Simulation summary

Formula; Theory; Remark; C-I distance (broken bond, in the product) [Å]; C-I Mayer bond order (broken bond, in the product); Ni-C distance (new bond in the product) [Å]; Ni-C Mayer bond order (new bond in the product); Ni-I distance (new bond in the product) [Å]; Ni-I Mayer bond order (new bond in the product)
oxidative addition reaction Ni(PF3)3 + CH3CH2I → Ni(C2H5)I(PF3)3 in the gas phase; ωB97X-D3(BJ); the path may end in a higher isomer of the product; 4.51; 0.07; 1.98; 0.88; 2.54; 0.78